{"compound": "Fe2F5", "space_group": "C2/c", "method": "GGA-PBE", "ΔH_f [eV/atom]": -2.1}
{"compound": "Na-La-Zn-Sn compound NaLaZn2Sn2", "space_group": "P63/mmc, #194", "system": "no spin", "method": "r²SCAN", "ΔH_f [eV/atom]": -0.4}
{"compound": "NaMg4Sb3 (sodium magnesium antimonide)", "space_group": "R-3m, #166", "system": "no spin", "method": "r2SCAN+rVV10", "ΔH_f [eV/atom]": -0.5}
{"compound": "CeZnF6 (cerium zinc fluoride)", "space_group": "Fm-3m, #225", "method": "r2SCAN+U", "ΔH_f [eV/atom]": -3.4}
{"compound": "LaRh2As2 (lanthanum rhodium arsenide)", "space_group": "P4/nmm, #129", "system": "no spin", "method": "r²SCAN", "ΔH_f [eV/atom]": -1.1}
{"compound": "KInBr2 (potassium indium bromide)", "space_group": "Fm-3m, #225", "method": "r2SCAN+rVV10", "ΔH_f [eV/atom]": -1.3}
{"compound": "Li10Ag2O7 (lithium silver oxide)", "space_group": "I-4m2, #119", "method": "r²SCAN", "ΔH_f [eV/atom]": -1.6}
{"compound": "B2 OsSi", "measured": "OsSi (P213): formation enthalpy -65.2 kJ/mol (298 K)", "method": "r2SCAN+rVV10", "ΔH_f [eV/atom]": -0.4}
{"compound": "RbMnBr4", "space_group": "R-3", "method": "GGA-PBE", "ΔH_f [eV/atom]": -1.0}
{"compound": "NiAuTe4 (nickel gold telluride)", "space_group": "P2/m, #10", "method": "r²SCAN", "ΔH_f [eV/atom]": -0.1}
{"compound": "Rb2CuGaBr6 (rubidium copper gallium bromide)", "space_group": "Fm-3m, #225", "method": "HSEsol", "ΔH_f [eV/atom]": -1.2}
{"compound": "GdPd6Bi", "space_group": "Fm-3m", "method": "GGA-PBE", "ΔH_f [eV/atom]": -0.5}